Simulation summary

compound, space group, method, result
CrNbO₄, Cmcm, r2SCAN+U, magnetization M 0.00 μB/atom
HfMn₃RuRh₃, R3̄m, DFT-r2SCAN, V/N 14.7 Å^3/atom
PbThF₆, P2₁/m, r2SCAN+rVV10, formation energy -3.80 eV atom⁻¹
Cs₃Fe₂I₂Cl₇, C2/m, r2SCAN+U+rVV10, volumetric mass density 3.82 g/cm^3; energy above the convex hull of competing phases 88 meV per atom